DFT results

1. YB2(10−11)/Bi(0001) interface: r2SCAN+rVV10 interface spacing 2.26 Å
2. YOF(0001)/W(110) interface: r2SCAN+rVV10 interface spacing 2.25 Å
3. baddeleyite-structured ZrO2(001)/Ni(111) interface: r2SCAN+rVV10 interface spacing 1.39 Å
4. LiYF4(112)/CuZn(110) interface: r2SCAN+rVV10 interface spacing 2.22 Å